First-principles data

- hexagonal WS2 (space group P6_3/mmc, hexagonal): LDA arithmetic mean of the Voigt and Reuss shear moduli 47.94 GPa, Young's modulus (Voigt–Reuss–Hill average) 114.3 GPa, elastic stiffness constant C11 263.3 GPa, elastic stiffness constant C12 56.27 GPa, elastic stiffness constant C13 10.39 GPa, elastic stiffness constant C33 51.26 GPa; vs experiment: WS2 (P63/mmc): Young's modulus = 302.4 GPa (monolayer)
- monoclinic Nb6AsP5 (space group C2, monoclinic): CHGNet 0.3.0 (machine-learned potential) volume per atom 16.4 Å^3/atom
- hexagonal SnSeTe (space group P6_3mc, hexagonal): r2SCAN+D3(BJ) volume per atom 27.7 Å^3/atom
- rhombohedral LiAgTaNbO6 (space group R3, rhombohedral), -1% uniaxial strain along [1-100]: GGA-PBEsol cell parameter a 5.299 Å, unit-cell edge length c 13.92 Å, calculated density 7.090 g/cm3, nearest-neighbor distance averaged over all atoms 1.973 Å, minimum first-shell distance around Li 2.144 Å, maximum first-shell Li–neighbour separation r_max 2.256 Å